Simulation summary

With HSE06+D3, we obtain for PdNa2Se2 (space group Cmc2_1) (remark: with a line 80% as strong at 165 cm⁻¹) an ω of the strongest Raman mode in HSE06 of 218 1/cm. With DFT (r2SCAN), we obtain for the (11-20) Sn3SrSe4 surface (space group R3m) (remark: perhaps lowered by a distortion) a surface energy per unit area of 0.23 J/m².